Task: estimate the BEEF-vdW result for rhombohedral Sn2C9Si5 in R3m, #160 (remark: doubtful: it includes the strain energy of another functional's geometry).
Answer: formation energy 0.8 eV/atom

Task: estimate the HSE06 result for tetragonal Cs2MgGeS4 in I-42m, #121.
Answer: formation energy -1.1 eV/atom

Q: What does mBEEF give for trigonal Mo2W2S5Te3 in P3m1, #156 (remark: doubtful: it includes the strain energy of another functional's geometry)?
A: The formation energy is -0.5 eV/atom.

Task: estimate the PBEsol result for monoclinic Sr2CaMgCu4Sb4 in C2/m, #12.
Answer: formation energy -0.6 eV/atom

Task: estimate the r2SCAN result for monoclinic Hg3Sn2Se2Te3 in C2/m, #12 (remark: doubtful: it includes the strain energy of another functional's geometry).
Answer: formation energy -0.2 eV/atom

Task: estimate the r2SCAN result for orthorhombic LaCuAg3Si2 in Amm2, #38 (remark: doubtful: it includes the strain energy of another functional's geometry).
Answer: formation energy -0.3 eV/atom

Q: What does r2SCAN give for ZrCrSb in Pnma?
A: The formation energy is -0.5 eV/atom.

Task: estimate the PBEsol result for cubic MgBe3Se4 in P-43m, #215.
Answer: formation energy -0.8 eV/atom

Task: estimate the revTPSS result for cubic NaRa2ReO6 in Fm-3m, #225.
Answer: formation energy -2.2 eV/atom

Task: estimate the PBEsol result for hexagonal U2Ti in P6/mmm, #191.
Answer: formation energy -0.1 eV/atom

Task: estimate the HSE06 result for Sc2SbTe in R-3m (remark: doubtful: it includes the strain energy of another functional's geometry).
Answer: formation energy -1.2 eV/atom

Task: estimate the MS0 result for hexagonal SrPdAl in P-62m, #189.
Answer: formation energy -0.6 eV/atom

Q: What does LDA give for trigonal Mg3ZnS2Se2 in P3m1, #156 (remark: doubtful: it includes the strain energy of another functional's geometry)?
A: The formation energy is -1.2 eV/atom.

Task: estimate the HSE06 result for trigonal HfMoCN in P3m1, #156 (remark: doubtful: it includes the strain energy of another functional's geometry).
Answer: formation energy -0.4 eV/atom

Task: estimate the SevenNet-l3i5 (machine-learned potential) result for Au3Ag4Zn2In3 in P3m1.
Answer: formation energy 0.0 eV/atom

Q: What does AM05+SOC give for trigonal Al3B3P4As2 in P3m1, #156 (remark: doubtful: it includes the strain energy of another functional's geometry)?
A: The formation energy is -0.1 eV/atom.